{"compound": "tetragonal Cu2MgSnSe4", "space_group": "I-4", "system": "magnesium-on-copper antisite, site 2c at 0 0.5 0.25, in the growth that favours it most", "method": "r2SCAN with HSE06 band edges", "defect formation energy at mid-gap [eV]": 0.23}
{"compound": "tetragonal Sr3Te2S", "space_group": "I4/mmm", "system": "nitrogen substituting for tellurium, in the growth that favours it most", "method": "r2SCAN+rVV10 with HSE06 band edges", "defect formation energy at mid-gap [eV]": 1.67}